First-principles data

| Formula | Space group | Functional | O 2p electron count per atom (filled states) | DOS-weighted average of E − E$_{VBM}$ over occupied O 2p states [eV] |
|---|---|---|---|---|
| RbBaCrO$_4$ | Pnma | r2SCAN+U | 4.9 | -4.08 |
| Rb$_3$Al$_2$(PO$_4$)$_3$ | Cmc2$_1$ | r²SCAN | 5.1 | -2.97 |